Computed values

HSE06 predicts that the (001) surface of SnSO4 (Pnma) (ending in O over O and S, from the bulk band edges) has an ionization energy of 8.16 eV.

HSE06 gives a (1 1 0)-oriented Sr3Sn2O7 surface (I4/mmm, No. 139) (terminated by a half-occupied layer of O over Sr3Sn2O3, from the bulk band edges) an ionization energy of 7.11 eV.

HSE06 predicts that a (0 0 1)-oriented AgMn(PO4)2 surface (C2/m, No. 12) (terminated by a half-occupied layer of Ag over O, from the bulk band edges) has an ionization energy of 7.24 eV.

r2SCAN predicts that a (1 0 0)-oriented Ca6GeO8 surface (Fm-3m, No. 225) (terminated by Ca2GeO4 over O, from the bulk band edges) has an ionization energy of 4.98 eV.

HSE06 gives the (11-1) surface of LaMoO4 (C2/c) (ending in half a plane of O over Mo, O, O, La, O, O, La, O, O, Mo, 2 O and Mo, from the bulk band edges) an ionization energy of 6.14 eV.

r2SCAN predicts that a (0 1 0)-oriented β-strontium hafnium sulfide surface (terminated by S over Hf, from the bulk band edges) has an ionization energy of 6.62 eV.

r²SCAN+U gives the (100) surface of MnB4O7 (Cmcm) (ending in O over B, from the bulk band edges) an ionization energy of 9.21 eV.

r²SCAN+rVV10 gives a (1 1 0)-oriented ordered In0.75Ga0.25Sb surface (P-43m, No. 215) (terminated by InGaSb2 over Sb, from the bulk band edges) an ionization energy of 4.73 eV.

r2SCAN gives the (001) surface of Na2YMoO4(PO4) (Ibca) (ending in 2 O over Mo, from the bulk band edges) an ionization energy of 7.89 eV.

HSE06 predicts that a (10-12)-oriented RbPbIO6 surface (P6322, No. 182) (terminated by O over O, from the bulk band edges) has an ionization energy of 8.00 eV.

HSE06 gives a (0 1 0)-oriented Cs2Al2As2O7 surface (Imm2, No. 44) (terminated by a half-occupied layer of Cs2O over AlO, from the bulk band edges) an ionization energy of 5.03 eV.

r2SCAN gives a (1 1 -1)-oriented copper oxysulfate surface (C2/m, No. 12) (terminated by a half-occupied layer of Cu over O, O, S and CuO2, from the bulk band edges) an ionization energy of 6.86 eV.

HSE06 gives a (0 1 1)-oriented RuSbAs surface (Pmn21, No. 31) (terminated by a half-occupied layer of Sb over Sb and Ru, from the bulk band edges) an ionization energy of 5.00 eV.

r2SCAN predicts that a (0 0 1)-oriented silver tetrafluoroaurate surface (I4/mcm, No. 140) (terminated by a half-occupied layer of Au over 2 F, from the bulk band edges) has an ionization energy of 7.45 eV.

r²SCAN+rVV10 gives the (10-14) surface of TlDyTe2 (R-3m) (ending in Te over TlDy, from the bulk band edges) (remark: 4f levels left out) an ionization energy of 4.04 eV.

HSE06 predicts that a (1 0 0)-oriented ordered MgSnAs0.5P1.5 surface (C2, No. 5) (terminated by a half-occupied layer of AsP over MgSn, from the bulk band edges) has an ionization energy of 5.79 eV.